| formula | symmetry | theory | intraband plasma frequency [eV] | rms band velocity at the Fermi level [×10⁵ m/s] | ρ0 × λ [×10⁻¹⁶ Ω m²] | lowest free-carrier plasma energy [eV] | largest intraband plasma frequency [eV] | resistivity–mean free path product along the best axis [×10⁻¹⁶ Ω m²] |
|---|---|---|---|---|---|---|---|---|
| Ca3Al5 | P6_3/mmc, No. 194 | r²SCAN | 3.58 | 6.03 | 23.8 | 3.34 | 3.69 | 22.8 |
| vanadium arsenide | Cmcm, No. 63 | r²SCAN | 2.14 | 3.08 | 35.5 | 1.75 | 2.64 | 24.7 |